DFT results

## MnFeNi2 (Pmmm)
DFT (PBEsol) results
a-axis lattice constant: 2.476 Å
lattice constant b: 3.535 Å
lattice parameter c: 4.949 Å

## ZrN (P63/mmc), under +1.5% of biaxial strain in the (0001) plane
DFT (PBEsol) results
a-axis lattice constant: 3.213 Å
lattice parameter c: 5.405 Å

## HfSi4Ti (P-1, no. 2), Y-on-Hf substitution, site fraction 1/6
DFT (PBE) results
a-axis lattice constant: 3.638 Å
lattice constant b: 7.247 Å
lattice parameter c: 7.364 Å
average nearest-neighbor distance at the 10-coordinate dopant site: 2.817 Å
relative change in volume per atom: 1.688 %

## Zn2SnGeO6 (R3), Au substituting for Zn (3-fold site), 1 in 8
DFT-LDA results
a-axis lattice constant: 5.158 Å
lattice parameter c: 13.79 Å
average nearest-neighbor distance at the 3-coordinate dopant site: 2.134 Å
relative change in volume per atom: 2.257 %

## Al2As4In3P (P1, no. 1)
DFT (PBEsol) results
a-axis lattice constant: 4.154 Å
lattice constant b: 7.182 Å
lattice parameter c: 9.291 Å
density: 4.782 g/cm^3
average nearest-neighbor distance ⟨dNN⟩: 2.501 Å
avg. distance from P to its 4 NNs: 2.456 Å

## roquesite (CuInS2)
DFT (PBEsol) results
a-axis lattice constant: 5.488 Å
lattice parameter c: 11.06 Å
observed: a = 5.545, c = 11.08 Å (chalcopyrite, 300 K)

## Bi2GeTe4, I-on-Te substitution (3-fold site) in a sheet, site fraction 1/16
DFT (PBE) results
a-axis lattice constant: 4.405 Å
separation of the outermost nuclei along the surface normal: 11.13 Å
average nearest-neighbor distance at the 3-coordinate dopant site: 3.294 Å
per-atom area change ΔA/A0: 1.892 %

## Ge3Sn (R3m, no. 160), Sb-on-Ge substitution (next to 4 Ge), biaxial ε∥ = +0.5% in (0001) ({111} in cubic indices), 1/21 substitution
DFT (PBEsol) results
a-axis lattice constant: 4.191 Å
lattice parameter c: 20.67 Å
average nearest-neighbor distance at the 4-coordinate dopant site: 2.696 Å
relative change in volume per atom: 1.114 %

## MoNTa (P4/nmm, no. 129)
r2SCAN meta-GGA results
a-axis lattice constant: 3.082 Å
lattice parameter c: 7.828 Å
observed: a = 3.081, c = 7.8 Å (Z phase, filled θ-CuTi type)

## Nb2PdS3Se3, 2D sheet
r2SCAN meta-GGA results
a-axis lattice constant: 3.338 Å
lattice constant b: 18.67 Å
separation of the outermost nuclei along the surface normal: 3.513 Å

## SnSiO4 (P2), Cl substituting for O (site 2 of 6), 4.17% Cl
DFT (PBEsol) results
a-axis lattice constant: 5.876 Å
lattice constant b: 5.279 Å
lattice parameter c: 8.571 Å
average nearest-neighbor distance at the 2-coordinate dopant site: 2.196 Å
relative change in volume per atom: 3.963 %

## Sb2Ti (I4/mcm, no. 140)
DFT (PBEsol) results
a-axis lattice constant: 6.638 Å
lattice parameter c: 5.707 Å
density: 7.696 g/cm^3
average nearest-neighbor distance ⟨dNN⟩: 2.865 Å
shortest interatomic distance: 2.854 Å
observed: a = 6.654, c = 5.806 Å (C16)

## F3Mo (R-3c, no. 167), W-on-Mo substitution, site fraction 1/8
DFT (PBEsol) results
a-axis lattice constant: 5.331 Å
lattice parameter c: 14.33 Å
average nearest-neighbor distance at the 6-coordinate dopant site: 2.026 Å
relative change in volume per atom: 0.155 %

## Mo3S8Ti (P-6m2, no. 187)
rev-vdW-DF2 results
a-axis lattice constant: 3.201 Å
lattice parameter c: 24.42 Å

## Sc4AlN5 (R-3m)
DFT (PBE) results
a-axis lattice constant: 3.144 Å
lattice parameter c: 38.21 Å
density: 4.216 g/cm^3
average nearest-neighbor distance ⟨dNN⟩: 2.208 Å
avg. distance from Al to its 6 NNs: 2.140 Å

## Hf5CN4 (Immm)
DFT (PBEsol) results
a-axis lattice constant: 3.194 Å
lattice constant b: 4.511 Å
lattice parameter c: 15.96 Å